Computed values

At the r2SCAN with HSE06 band edges level, a VN/AlGaN$_{2}$(10$\bar{1}$0) Schottky contact (remark: this method failed its lab check) shows an n-type Schottky barrier of 1.88 eV and a p-type Schottky barrier of 2.30 eV.
According to r2SCAN+rVV10 with HSE06 band edges, CuAu(101)/Si$_{2}$N$_{2}$O(010) has an n-type Schottky barrier of 4.17 eV.
At the r2SCAN with hybrid band edges level, a-Si$_{0.8}$Ta$_{0.2}$O$_{2.1}$ deposited on GaN (remark: a learned potential made the glass; this method failed a lab check: barrier for electrons) shows a conduction-band offset ΔE$_{c}$ (Si$_{0.8}$Ta$_{0.2}$O$_{2.1}$ relative to GaN) of 2.882 eV.
According to r2SCAN+rVV10 with HSE06 band edges, monoclinic Ni$_{5}$Ge$_{3}$(001) on top of monoclinic ScAl$_{3}$N$_{4}$(010) [wurtzite (11-20)] (remark: this method failed a lab check: a barrier's change between two metals on one substrate) has an n-type Schottky barrier of 2.65 eV and a p-type Schottky barrier of 2.39 eV.